According to PBEsol, GaAl2P3 (space group P3m1) has an average electron effective mass of 0.33 m_e. According to MACE-MPA-0 (machine-learned potential), NbO9Pb4Ta (space group P3c1) has a ΔE_f of -2.02 eV per atom. At the HSEsol level, FeRh4 (space group R-3m) shows a theoretical E_g of 0.00 eV. According to rev-vdW-DF2, CdMg2O6Sn3 (space group Cm) has a cell volume per atom of 17.7 A^3/atom. According to MACE-MPA-0 (machine-learned potential), HfN4Sc3 (space group Cmmm) has a ΔE_f of -2.01 eV per atom. According to PBEsol, BaFeLaO6Ta (space group Cm) has a N(E) within ~0.2 eV of E_F of 0.417 states/eV per atom, a spin polarization around the Fermi energy of -100 % and a maximum site-projected spin moment of 3.571 Bohr magnetons. According to EAM (force field), Al3Cu2Pt (space group P4/mmm) (remark: doubtful: it relaxed to a cell whose proportions differ from the given one's by over 8%) has a C11 of 61.76 GPa, a C12 of 99.08 GPa, a C13 of 86.11 GPa, a C33 of 181.8 GPa and a C44 of 42.83 GPa. At the MGGAC level, Co2NiRu3 (space group Amm2) (+4.5% (100) biaxial strain) shows a N(E) within ~0.2 eV of E_F of 0.957 states/eV per atom, a spin polarization around the Fermi energy of 4.57 % and a maximum site-projected spin moment of 1.974 Bohr magnetons.